Computed values

formula & system & method & remark & result \\
\hline
atomic N on the Si-terminated tetragonal WSi2(112) surface & 1.2 N atoms/nm², most stable site & RPBE on rescaled rev-vdW-DF2 geometries & the same calculation in rev-vdW-DF2 missed its lab check on pure metals & nitrogen adsorption energy ΔE_ads referenced to NH₃(g) − 3/2 H₂(g) (negative values are exothermic) 0.25 eV \\
CH₂C(C)CH* dissociation into CH₂CC* and CH* on O-precovered Ru(0001) (3.9 O/nm²) & 1.02 nm² cell & harmonic transition-state theory on RPBE//rev-vdW-DF2 & - & log10(k1/s⁻¹), forward step, T = 200 °C 6.9; log10(k1/s⁻¹), forward step, T = 300 °C 8.1; log10(k1/s⁻¹), forward step, T = 400 °C 9.0; base-10 logarithm of the per-site reverse rate constant in s⁻¹ at 300 °C and unit coverages 4.7 \\
bare α-quartz SiO2(0001), closed by siloxane bridges & recoil ejection of O from the surface, kick 25° from the outward normal at a random open azimuth to the O atom, which has 2 O-Si bonds to the surface and is outermost, 1.44 nm² cell at 0 K & r2SCAN meta-GGA & - & mean length of its O-Si bonds to the surface (before the kick) 1.61 Å; Bader charge on the kicked O atom before the kick -1.61 e; pre-recoil average Bader net charge of the silicon atoms bonded to it 3.22 e \\
pristine mixed-dimer-terminated InP(001)-2×4 & neutral Ge atom on In's site, 2.77 nm² cell & RPBE//r²SCAN+rVV10 & r2SCAN+rVV10 missed its lab check & segregation energy, 6th atomic layer → first (top) atomic layer (negative = favourable) -0.44 eV; segregation energy from the sixth atomic layer to the second atomic layer (a fourfold site next to one cation) (negative if favourable) -0.50 eV; segregation energy from the sixth atomic layer to the second atomic layer (a fourfold site next to two cations) (negative if favourable) -0.67 eV; segregation energy from the sixth atomic layer to the second atomic layer (a threefold site next to one cation) (negative if favourable) -0.53 eV; energy of the atom in the fourth layer relative to the sixth layer -0.34 eV \\